bismuth indate (C2/c, No. 15) by derived from the RPA on the volume (on r2SCAN's orbitals) -> density by the RPA 8.53 g/cm³